DFT results

## a shorted capacitor of polar (Pca21) Hf0.5Zr0.5O2 (001) between Co-ended CoSi2(001) electrodes, 8 cation planes thick, ordered alloy, fluorite-type CoSi2 strained to fit the film, abrupt single-domain model, polarization counted from cubic fluorite
self-consistent HSE06 on r2SCAN+rVV10 geometries results
remark: not checked against measurements; the electrode is strained by up to 5.1%; sensitive to the k-mesh; a hybrid is unreliable in the metal
electric field across the film thickness (negative when opposing the polarisation): 9.9 MV/cm

## t-PbZr0.5Ti0.5O3(001) (space group P4mm) between TiC(001) electrodes in short circuit, 17 cation planes thick, ending in PbO, ordered alloy, rock-salt TiC strained to fit the film, abrupt single-domain model
r2SCAN+rVV10 results
remark: not checked against measurements; the electrode is strained by up to 7.7%; a band edge is near the Fermi level in r2SCAN+rVV10, so carriers may spill into the film
electric field across the film thickness (negative when opposing the polarisation): -4.2 MV/cm

## a shorted capacitor of polar (Pca21) Hf0.5Zr0.5O2 (001) on Ti-ended TiN(111) and under Nb-ended NbN(111), 8 cation planes thick, ordered alloy, rock-salt TiN and rock-salt NbN strained to fit the film, abrupt single-domain model, polarization counted from cubic fluorite, polarized away from the top interface
r2SCAN+rVV10 results
remark: not checked against measurements; an electrode reconstructed; the film became distorted at an interface
electric field across the film thickness (negative when opposing the polarisation): -3.5 MV/cm

## a shorted capacitor of polar (Pca21) Hf0.5Zr0.5O2 (001) between Ta-ended TaN(111) electrodes, 8 cation planes thick, ordered alloy, rock-salt TaN strained to fit the film, abrupt single-domain model, polarization counted from cubic fluorite, with 1/2 O removed and 1/2 N added for each outermost cation at its top interface, polarized toward the top interface
PBEsol on r2SCAN+rVV10 geometries results
remark: not checked against measurements; an electrode reconstructed; a band edge is near the Fermi level in r2SCAN+rVV10, so carriers may spill into the film
electric field across the film thickness (negative when opposing the polarisation): -3.3 MV/cm

## metal–ferroelectric–metal stack (P4mm PbTiO3 (001) film, IrO2 (110) electrodes with O termination, short-circuited), 11 cation planes thick, ending in TiO2, rutile IrO2 strained to fit the film, abrupt single-domain model
LDA on r2SCAN+rVV10 geometries results
remark: not checked against measurements; an electrode reconstructed; a band edge is near the Fermi level in r2SCAN+rVV10, so carriers may spill into the film
electric field across the film thickness (negative when opposing the polarisation): -2.0 MV/cm

## shorted metal-ferroelectric-metal structure of Pca2_1 Hf0.5Zr0.5O2(111) with Ru(0001) as top and bottom electrodes, 6 cation planes, ordered alloy film, hcp Ru strained in-plane to the film, monodomain with abrupt interfaces, P from cubic fluorite, top electrode's first atomic layer swapped entirely for Al, down-polarized (away from the top interface)
RPBE on r2SCAN+rVV10 geometries results
remark: not checked against measurements
electric field across the film thickness (negative when opposing the polarisation): 5.4 MV/cm

## tetragonal P42/nmc HfO2 (100) film sandwiched between Rh(110) electrodes under short-circuit conditions, 8-cation-layer film on the polar-phase lattice, indexed pseudocubically, 4-fold axis in the plane parallel to the polar phase's long axis, fcc Rh coherently strained to the film, sharp interfaces, monodomain
LDA on r2SCAN+rVV10 geometries results
remark: not checked against measurements
absolute value of the out-of-plane field Ez in the film: 0.9 MV/cm

## (0001)-oriented wurtzite Al0.67Sc0.33N between shorted (111)-oriented platinum electrodes, 8 cation planes, ordered alloy with zigzag minority-cation chains, fcc Pt in-plane strained to the film, abrupt interfaces and one domain, metal atoms of the top electrode's first plane replaced by W, polarization pointing out of the film at the top interface
TASK on r2SCAN+rVV10 geometries results
remark: not checked against measurements; an electrode reconstructed
electric field across the film thickness (negative when opposing the polarisation): -2.1 MV/cm